First-principles data

SiO2 on 4H-SiC(1-100), Si atom (bonded to 2 O at 1.66 to 1.73 Å and 1 C at 1.99 Å; 2.7 Å from the defect's centre; 1.4 Å into the amorphous SiO2 from the interface) at interstitial C (charge -1; spin moment 1 μB; 0.9 Å into the 4H-SiC from the interface) in a stack by PBEsol ΔSCF on HSE06 geometries (remark: atoms' shifts narrowly missed their lab check; one small model of the interface; the mean of any spin-split line; includes a wider rearrangement of the stack; atoms move off their sites; the frozen core made Si's shifts 12% too large in test molecules) → Si 2p core-level shift relative to the same atom in the defect-free structure -1.69 eV
adsorbate-free ZrN(100), ordered monolayer of the phosphonic acid C6H7O3P (R-PO(OH)2 → RPO3H* + ½ H2, R = phenyl), 3.82 × 10¹⁴ molecules/cm², 2 per cell by optB88-vdW on rev-vdW-DF2 geometries (remark: this kind of calculation missed its lab check; such changes were mostly too negative; noisy by about 0.05 eV) → ΔWF upon coating 0.03 eV
Al0.25Ga0.75N/GaN(0001) with the Al0.25Ga0.75N coherently strained to the substrate, Ga atom (bonded to 3 N at 1.94 Å; 2.0 Å from the defect's centre; 4.2 Å into the Al0.25Ga0.75N from the interface at the Ga face (0001) of GaN) at an N vacancy (charge +1; 3.5 Å into the Al0.25Ga0.75N from the interface at the Ga face (0001) of GaN) in a stack by PBEsol ΔSCF on HSE06 geometries (remark: atoms' shifts narrowly missed their lab check; one small model of the interface; the alloy is an ordered stand-in; includes this model's interface dipole) → Ga 2p BE shift (reference: mean line position inside defect-free GaN) 0.57 eV, initial-state part of ΔE_B(Ga 2p) w.r.t. the mean E_B of interior sites in GaN with the defect absent 0.94 eV, final-state contribution to the Ga 2p binding-energy shift relative to the mean line inside defect-free GaN -0.37 eV
(111)-oriented germanium in which every top surface atom carries one H atom, etch step (*Ge)SiH(OH)2 + HF(g) → *GeH + SiHF(OH)2(g) (HF breaking the last Si-Ge back bond), 1.25 nm² slab model by transition-state theory on RPBE//r²SCAN+rVV10 (remark: r2SCAN+rVV10 missed its lab check on barriers) → log₁₀ of the barrier-crossing rate (s⁻¹ per free site) from the gas phase at 25 °C and 1 Torr -16.2, log₁₀ of the barrier-crossing rate (s⁻¹ per free site) from the gas phase at 250 °C and 1 Torr -8.1, log₁₀ of the barrier-crossing rate (s⁻¹ per free site) from the gas phase at 600 °C and 1 Torr -3.8, log₁₀ of the surface reaction rate constant k (s⁻¹) from the adsorbed state at 25 °C -8.6
amorphous In-Ga-Zn oxide (In:Ga:Zn = 10:1:1), O atom (bonded to 4 In; 2.82 Å from the defect) at interstitial H (charge +1; as a hydroxyl; nearest metals In at 2.5 Å, In at 2.6 Å, In at 2.6 Å, In at 2.7 Å and In at 3.2 Å) by r²SCAN (remark: such values missed their lab check; a learned potential made the glass) → ¹⁷O QCC (C_Q) 1.84 MHz, quadrupolar asymmetry 0.81
O-site N in amorphous Ga-Zn mixed oxide ([Ga]:[Zn] = 5:1), O site, pre-defect bonds to Ga of 1.84/1.86/2.01 Å, E_F = E_C, vs. ½N2 and ½O2 by r²SCAN (remark: a learned potential made the glass; not checked against measurements, and a related check on crystals missed; one site in one model; may include the glass's own relaxation; includes a lasting rearrangement of the glass) → defect formation energy E^f[X^q] for q = +1 6.33 eV
gaseous V(S2CNEt2)3, from the crystal with space group P21/c, 4 formula units per primitive cell by r²SCAN on an unrelaxed geometry taken from a crystal → energy of the S = 0 state relative to the S = 1 state 138 kJ mol⁻¹
α-TeO2 (space group P41212), Pd on Te's site, with the pure elements as reservoirs by rev-vdW-DF2 with HSE06 band edges (remark: not checked against measurements) → defect formation enthalpy with the Fermi energy at midgap 2.48 eV, preferred defect charge q with the electron chemical potential at mid-gap -2 e
amorphous oxide with a metal composition of In:Ga:Zn = 2:1:1, O atom (of a hydroxyl; neighbours Zn at 2.07 Å (which has 4 O), Zn at 2.07 Å (4 O), In at 2.45 Å (4 O); H at 0.971 Å; 0.97 Å from the defect) at interstitial H (charge -1; as a hydroxyl; nearest metals Zn at 2.4 Å, Zn at 2.4 Å, Ga at 2.8 Å, In at 2.9 Å and Ga at 3.0 Å) by LAK ΔSCF on r²SCAN geometries (remark: a learned potential made the glass; it may ionize in a larger cell; metals trap two of the electrons, and in HSE06 such forms are almost never as stable as charge +1; without the cell's charged background, about 0.2 eV higher per unit of positive charge) → core-electron binding energy shift ΔCEBE of O 1s from the O mean in the defect-free film 0.40 eV
otherwise clean AlSb(110) surface, reaction C2H5* + H* → C2H6(g) (recombinative desorption) at two bonded surface atoms (Al-C2H5 and Sb-H), lateral cell area of 1.61 nm² by r²SCAN+rVV10 → q_Bader of the reacting Sb atom at the TS -1.09 e, q_Bader of the reacting Al atom at the TS 1.94 e, q_Bader of the reacting H atom at the TS -0.29 e, q_Bader of the reacting C atom at the TS -0.54 e
OH-terminated amorphous HfO2 (6.7 OH nm⁻²), O atom (bonded to S, and to Hf of the surface) of intact adsorbed SOCl2, 0.84 nm⁻² coverage by r²SCAN ΔSCF on r²SCAN+rVV10 geometries (remark: its lab check passed, but had no case like this; one small patch, and a learned potential made the glass; at best metastable, as a reacted form is lower) → BE(O 1s) relative to E_vac of the surface prior to adsorption (single-line experimental calibration) 537.51 eV, E_B(O 1s) − E_B(substrate O 1s) 3.16 eV, initial-state term of ΔE_B(O 1s) relative to the substrate line 2.81 eV, O 1s XPS shift due to final-state effects, measured from the substrate's own peak 0.35 eV
an S vacancy with added H near the interface of amorphous HfO2 on monolayer MoS2, 1.5 Å into the monolayer MoS2 from interface 1 by HSE06+D3(BJ) (remark: one site in one model; the passivant doesn't stay bonded at the defect; its depth differs with its charge; this method missed its lab check) → a_iso (95Mo, atom with the most spin, q = -1) 34.4 MHz
CuAu-I ordered GaInAs2, Sc substituting for Ga, ordered alloy, ground-state structure in each charge state by r²SCAN (remark: not checked against measurements) → minimum principal component of the elastic dipole tensor for q = 0 (positive = expansive) 3.2 eV, intermediate eigenvalue of the elastic dipole tensor in charge state 0 (positive for lattice expansion) 5.2 eV, P_1 in the 0 charge state (elastic dipole principal values ordered P_1 ≥ P_2 ≥ P_3, positive for dilatation of the crystal) 5.2 eV
gas-phase dissociative electron attachment e⁻ + CoCp(PF3) → Co(PF3) + Cp⁻ by B2GP-PLYP-D3(BJ)//ωB97X-D3(BJ) (remark: not checked against measurements) → thermodynamic threshold energy at 0 K 1.66 eV
Si(111) with one chemisorbed hydrogen atom on every atop site, recoil ejection of H from the surface, velocity given to the outermost H atom at 50° from the outward normal, random unshadowed azimuth, 1 H-Si bond to the surface, 1.15 nm² cell, T = 0 K by r²SCAN molecular dynamics (remark: this method missed its lab check on differences between elements' cohesive energies; a weaker kick sends it skimming sideways, and might free it in the end; from the kinematics of one elastic head-on hit from behind, so not a sputtering threshold) → incident He ion energy E_i at which T_max reaches the recoil threshold 7.28 eV, incident Ne ion energy E_i at which T_max reaches the recoil threshold 25.8 eV, incident Ar ion energy E_i at which T_max reaches the recoil threshold 48.8 eV, incident Kr ion energy E_i at which T_max reaches the recoil threshold 99.7 eV, incident Xe ion energy E_i at which T_max reaches the recoil threshold 155 eV, electron energy E_e required to produce the threshold recoil in a head-on elastic collision 2.15 keV
W self-diffusion along the Σ3 (112)[1-10] symmetric tilt grain boundary in bcc W by RPBE (remark: the same calculation in r2SCAN missed its lab check) → Q along [1-10] (formation + migration) 4.39 eV, Q along [11-1] (formation + migration) 4.17 eV, activation energy in the easiest direction minus the bulk value -0.70 eV